1. diantimony tritelluride, struck Te lattice atom, tetradymite structure, PKA bonded to 3 Sb, 140-atom supercell at 0 K, r2SCAN+rVV10 lattice constants, recoil direction [-0.48 1 -0.52 -0.01], 46° off the nearest bond direction, impact parameter 0.2 Å to the Te atom 4.3 Å ahead: r2SCAN molecular dynamics highest kinetic energy reached by any atom except the primary knock-on atom after a recoil of 6.91 eV 0.9 eV, highest kinetic energy reached by any atom except the primary knock-on atom after a recoil of 8.29 eV 1.6 eV, highest kinetic energy reached by any atom except the primary knock-on atom after a recoil of 9.95 eV 2.6 eV, highest kinetic energy reached by any atom except the primary knock-on atom after a recoil of 11.9 eV 3.8 eV, highest kinetic energy reached by any atom except the primary knock-on atom after a recoil of 13.1 eV 4.6 eV, highest kinetic energy reached by any atom except the primary knock-on atom after a recoil of 14.3 eV 5.5 eV